Relaxed structures from a DFT study of the aqueous cleavage of the Si-N bond of Si(OSi(OH)3)(OH)2-NHSiH3 (a cluster model of nitride with silica on it) by HF2⁻ with NH4⁺; 3 further explicit waters, its parts already together

They can include metastable forms and fragments. Learned potentials proposed many of the starting structures.

The reactants' complex (2 F, 20 H, 2 N, 9 O and 3 Si atoms, singlet), relaxed in B3LYP-D4 in a continuum of water:
36
pbc="F F F"
O 1.196 2.129 -1.179
Si 1.588 0.978 -0.102
O 1.152 1.384 1.424
O 3.216 0.852 -0.178
O 0.921 -0.455 -0.507
Si 0.061 -1.802 -0.155
O -0.52 -1.69 1.389
O -1.241 -1.966 -1.116
N 1.139 -3.099 -0.389
Si 2.796 -3.053 -0.899
F -3.249 -0.346 -0.673
F -1.274 2.195 1.73
N -2.146 1.426 -2.33
O -1.121 3.384 -0.574
O -2.478 0.089 1.593
O 1.22 -0.758 3.186
H 0.385 2.672 -1.008
H 0.217 1.708 1.587
H 3.638 0.038 0.135
H 0.14 -1.465 2.105
H -2.039 -1.39 -0.966
H 0.758 -4.035 -0.239
H 3.617 -2.199 0
H 2.952 -2.515 -2.275
H 3.316 -4.44 -0.858
H -2.876 -0.035 0.628
H -1.832 2.239 -1.757
H -2.627 0.727 -1.703
H -1.329 0.988 -2.767
H -2.787 1.743 -3.065
H -1.265 3.042 0.35
H -1.215 4.348 -0.539
H -1.985 1.019 1.647
H -1.758 -0.61 1.643
H 2.095 -1.176 3.195
H 1.335 0.074 2.671

The products' complex (2 F, 20 H, 2 N, 9 O and 3 Si atoms, singlet), relaxed in B3LYP-D4 in a continuum of water:
36
pbc="F F F"
O -0.223 1.628 -2.782
Si -0.133 0.015 -2.639
O -0.23 -0.712 -4.102
O -1.38 -0.623 -1.811
O 1.287 -0.394 -1.93
Si 2.384 -0.235 -0.755
O 2.891 1.28 -0.557
O 1.867 -0.832 0.661
N -2.261 0.601 0.407
Si -2.334 -0.526 1.742
F 1.183 3.011 -1.181
F 3.657 -1.104 -1.226
N 1.26 1.127 2.592
O -1.235 -3.231 -0.983
O -0.251 2.79 0.961
O 0.787 -3.205 0.814
H 0.325 2.209 -2.168
H 0.446 -0.508 -4.765
H -1.706 -0.143 -0.969
H 2.247 2.026 -0.802
H 1.442 -1.746 0.723
H -3.167 0.977 0.117
H -2.942 0.043 2.975
H -0.949 -0.946 2.048
H -3.144 -1.694 1.319
H 0.013 -3.238 0.19
H -1.629 1.4 0.565
H 0.727 0.796 3.403
H 2.121 1.577 2.92
H 0.685 1.815 2.041
H -2.093 -3.448 -0.588
H -1.329 -2.302 -1.305
H -0.509 3.666 1.282
H 0.288 2.946 0.134
H 1.499 0.322 1.972
H 0.41 -3.342 1.696

The reactants' complex (2 F, 20 H, 2 N, 9 O and 3 Si atoms, singlet), relaxed in B3LYP-D4 in a continuum of water:
36
pbc="F F F"
O -2.01 0.666 -1.644
Si -1.667 -0.486 -0.546
O -2.627 -0.283 0.757
O -1.898 -1.999 -1.153
O -0.108 -0.399 -0.132
Si 1.312 -0.762 0.582
O 1.719 -2.287 0.165
O 2.411 0.347 0.115
N 1.164 -0.691 2.301
Si 0.597 -1.983 3.331
F -0.038 0.997 -3.328
F 1.047 -0.97 -3.902
N -0.653 3.101 0.291
O 0.543 -3.022 -2.143
O 1.363 2.233 -1.486
O -1.048 1.233 2.404
H -1.321 0.812 -2.346
H -2.241 0.289 1.464
H -2.711 -2.199 -1.642
H 1.363 -2.611 -0.709
H 2.096 1.063 -0.497
H 1.838 -0.062 2.745
H 1.638 -3.003 3.616
H 0.143 -1.404 4.618
H -0.539 -2.635 2.639
H 0.553 -0.086 -3.644
H -0.476 4.054 0.626
H -1.534 3.093 -0.235
H 0.124 2.802 -0.345
H -0.737 2.454 1.106
H 0.763 -2.33 -2.803
H -0.371 -2.799 -1.869
H 1.945 2.897 -1.884
H 0.877 1.801 -2.238
H -1.243 1.543 3.301
H -0.276 0.624 2.486

An intermediate (2 F, 20 H, 2 N, 9 O and 3 Si atoms, singlet), relaxed in B3LYP-D4 in a continuum of water:
36
pbc="F F F"
O 1.287 -1.088 2.292
Si 0.343 -1.767 1.159
O -0.251 -3.125 1.856
O 1.184 -2.187 -0.185
O -0.89 -0.796 0.739
Si -1.677 0.233 -0.273
O -0.872 1.609 -0.719
O -3.146 -0.216 -0.916
N -0.931 -0.749 -1.882
Si -1.516 -2.432 -2.151
F -2.437 1.061 1.022
F 2.81 0.753 1.393
N 0.802 2.489 1.459
O 2.76 -0.131 -1.001
O -1.098 1.487 3.386
O 1.178 1.544 -2.471
H 1.917 -0.364 1.992
H -0.99 -3.574 1.42
H 1.816 -1.517 -0.554
H -0.173 1.578 -1.421
H -3.913 0.063 -0.394
H 0.092 -0.749 -1.826
H -1.815 -3.059 -0.851
H -2.722 -2.345 -2.997
H -0.451 -3.18 -2.854
H 1.085 3.471 1.5
H -1.154 -0.184 -2.71
H 1.649 1.859 1.43
H 0.219 2.32 0.616
H 0.222 2.252 2.289
H 3.652 -0.334 -1.322
H 2.875 0.264 -0.082
H -1.689 1.298 2.628
H -1.586 2.121 3.932
H 1.592 2.418 -2.524
H 1.826 0.978 -1.98
